Calculated properties

* TiMoSb4 (Cm), 121Sb Mössbauer spectrum: DFT-r2SCAN average Mössbauer isomer shift (IS) referenced to InSb -0.19 mm/s
* CaBaSb4 (Pm), 121Sb Mössbauer effect: r2SCAN+rVV10 average Mössbauer isomer shift (IS) referenced to InSb -1.14 mm/s
* Ni2Sr3Sb4 (C2/m), 121Sb Mössbauer effect: r2SCAN+rVV10 average Mössbauer isomer shift (IS) referenced to InSb 0.54 mm/s
* La2Ni4BiSb3 (P-4m2), 121Sb Mössbauer spectrum: DFT-r2SCAN average Mössbauer isomer shift (IS) referenced to InSb 1.58 mm/s
* heteromorphite (Pb7Sb8S19), 121Sb Mössbauer effect: r2SCAN+rVV10 average Mössbauer isomer shift (IS) referenced to InSb -4.97 mm/s
* ZnHf2Sb3 (P-4m2), 121Sb Mössbauer effect: DFT-r2SCAN average Mössbauer isomer shift (IS) referenced to InSb 0.77 mm/s
* Y4La2Sb3N2 (I4/mmm), 121Sb Mössbauer effect: r2SCAN+rVV10 average Mössbauer isomer shift (IS) referenced to InSb 1.74 mm/s
* beta-Sb2Te3 (C2/m), 121Sb Mössbauer spectrum: r2SCAN+rVV10 average Mössbauer isomer shift (IS) referenced to InSb -5.11 mm/s
* orthorhombic Sb2Se3 (Pnma), 121Sb Mössbauer spectrum: r2SCAN+rVV10 average Mössbauer isomer shift (IS) referenced to InSb -4.63 mm/s
* Sb5O7F (C2/m), 121Sb Mössbauer effect: r2SCAN+rVV10 average Mössbauer isomer shift (IS) referenced to InSb -4.18 mm/s
* Co2TiHfSb2 (Pm), 121Sb Mössbauer effect: DFT-r2SCAN average Mössbauer isomer shift (IS) referenced to InSb 3.05 mm/s
* SnSb4Te7 (P-3m1), 121Sb Mössbauer spectrum: r2SCAN+rVV10 average Mössbauer isomer shift (IS) referenced to InSb -6.14 mm/s
* ZnGaSnSb3 (Imm2), 121Sb Mössbauer spectrum: r2SCAN+rVV10 average Mössbauer isomer shift (IS) referenced to InSb 0.15 mm/s
* InSb3Te6 (P21/m), 121Sb Mössbauer effect: r2SCAN+rVV10 average Mössbauer isomer shift (IS) referenced to InSb -5.60 mm/s
* Cu2LaSb2 (Cmcm), 121Sb Mössbauer effect: DFT-r2SCAN average Mössbauer isomer shift (IS) referenced to InSb 0.14 mm/s
* Mn2CeLaSb2O2 (P4mm), 121Sb Mössbauer effect: DFT-r2SCAN average Mössbauer isomer shift (IS) referenced to InSb 1.31 mm/s